{"compound": "C₃H₁₄FGe₂InN₂O₇", "space_group": "P1̄", "method": "r2SCAN+rVV10 shifted to the HSE06 gap", "threshold energy for direct absorption of 1 per micrometer [eV]": 5.34, "calculated absorption edge offset above Eg [eV]": 0.11, "threshold energy for direct absorption of 10 per micrometer [eV]": 6.35, "α_dir(589 nm) [per μm]": 0.00, "theoretical maximum power conversion efficiency of a 0.5 μm thick solar cell from direct absorption [%]": 0.0}
{"compound": "Ba₆Pd₂PtAg", "space_group": "R3", "method": "r2SCAN", "Vzz at the Ag nucleus [×10²¹ V/m²]": -2.31, "η of the EFG at Ag": 0.00}
{"compound": "VP₃O₉", "space_group": "Cc", "method": "r2SCAN+U", "energy above the hull (EAH) [meV/atom]": 7, "crystallographic density Dx [g/cm³]": 2.95}
{"compound": "LiSiON", "space_group": "Pca21", "method": "r2SCAN", "absolute value of eQV_zz/h at the nitrogen nucleus [MHz]": 1.78, "N NQR frequency ν_NQR (highest line) [MHz]": 1.34}